Computed values

Q: What does PBE0-D3(BJ)//ωB97X-D3(BJ) give for the gas-phase dissociative electron attachment e⁻ + PhCHO → Ph + HCO⁻ (parent molecule: benzaldehyde) (remark: not checked against measurements)?
A: The thermodynamic threshold (T = 0 K) is 3.95 eV.